First-principles data

Crystal, Space group, Theory, Magnetic moment [μB per atom]
LiPO3, Ama2, r²SCAN+rVV10, 0.00
jadeite-type NaAlGe2O6, C2/c, DFT-r2SCAN, 0.00
ZrPdAu, Pnma, DFT-r2SCAN, 0.00
Cs2CdP2O7, Pnma, DFT-HSE06, 0.00
Y2AsO2, Cmce, DFT-r2SCAN, 0.00
HfNF, R-3m, DFT-r2SCAN, 0.00
IrCu4Zn, Cmmm, DFT-PBE, 0.00
Li2PbCl6, C2/m, r²SCAN+rVV10, 0.00
antifluorite Li2Te, Fm-3m, DFT-r2SCAN, 0.00
Pd2Ga, Pnma, DFT-r2SCAN, 0.00
NaAcS2, I41/amd, DFT-PBEsol, 0.00
CdSb2O6, P-31m, optB86b-vdW, 0.00
Sc2Ti8As11, P-6m2, DFT-r2SCAN, 0.00
SbOBr, P4/nmm, r²SCAN+rVV10, 0.00
Tl2Sn2TeS2, R-3m, HSE06+D3, 0.00
CaAgSF, Ibca, DFT-r2SCAN, 0.00
RhSiP, Pmn21, DFT-r2SCAN, 0.00
Sc3TaN4, Pm-3m, DFT-r2SCAN, 0.00
GdGaGe, P-6m2, DFT-r2SCAN, 0.00
CaPd6Cd, Pmma, DFT-r2SCAN, 0.00
TaSi2, Cmcm, DFT-r2SCAN, 0.00
LaRh3Si2, Imma, DFT-r2SCAN, 0.00
Ba2Bi2O5, Pbam, r²SCAN+rVV10, 0.00
Hg2AsCl2, P21/c, DFT-r2SCAN, 0.00
ZnAl2S4, Pmm2, DFT-r2SCAN, 0.00
CaMg2F6, Pbcn, DFT-r2SCAN, 0.00
NaSnBr3, R-3, r²SCAN+rVV10, 0.00
Yb3Cu2Te4, F-43m, r²SCAN+rVV10, 0.00
K3PO4, Pnma, DFT-r2SCAN, 0.00
SrN2, I4/mmm, BEEF-vdW, 0.00
Tl2CuAlCl6, R3, r²SCAN+rVV10, 0.00
BaLaCuO4, I4mm, DFT-PBEsol, 0.00